Compound, Space group, Method, Spin moment of cerium [Bohr magnetons]
intermetallic CePt, #63, PBE+D3, 0.43